First-principles data

hexagonal barium palladium gold phosphide (Ba2PdAuP2) (space group P-6m2), at a pressure of 6 GPa / MACE-MPA-0 (machine-learned potential) (remark: without LO-TO splitting) / highest zone-center phonon frequency: 269 cm⁻¹
orthorhombic Hg3Zn2Se2Te3 (space group Imm2) / PBEsol (remark: without LO-TO splitting) / highest zone-center phonon frequency: 190 cm⁻¹
NaTaAs2 (space group I-42d) / r2SCAN (remark: without LO-TO splitting) / highest zone-center phonon frequency: 282 cm⁻¹
rhombohedral InAl3As2Sb2 (space group R3m), (0001) in-plane biaxial strain of -1.5% / HSE06 (remark: without LO-TO splitting) / highest zone-center phonon frequency: 374 cm⁻¹
triclinic TlPS2Se2 (space group P1) / PBEsol (remark: without LO-TO splitting) / highest zone-center phonon frequency: 521 cm⁻¹
FeCuC5N6O (space group I4mm) / PBEsol (remark: without LO-TO splitting) / highest zone-center phonon frequency: 2231 cm⁻¹
Sn2CGe (space group P63mc) / HSEsol (remark: without LO-TO splitting) / highest zone-center phonon frequency: 566 cm⁻¹
rhombohedral rubidium thallium tin chloride (RbTlSn2Cl6) (space group R3), using the RbTlPb2Cl6 cell parameters / r2SCAN (remark: without LO-TO splitting) / highest zone-center phonon frequency: 263 cm⁻¹
InGaS2Se (space group Cm), +2.25% biaxial strain in the (001) plane / r2SCAN (remark: without LO-TO splitting) / highest zone-center phonon frequency: 322 cm⁻¹
orthorhombic Ni-Al compound Ni5Al (space group Cmmm), -4.5% strain applied along the [001] axis / MACE-MPA-0 (machine-learned potential) (remark: without LO-TO splitting) / highest zone-center phonon frequency: 315 cm⁻¹
trigonal strontium calcium telluride (Sr2CaTe3) (space group P-3m1) / PET-OMAD-S (machine-learned potential) (remark: without LO-TO splitting) / highest zone-center phonon frequency: 201 cm⁻¹
trigonal ReMoS3Te (space group P3m1) / rev-vdW-DF2 (remark: without LO-TO splitting) / highest zone-center phonon frequency: 443 cm⁻¹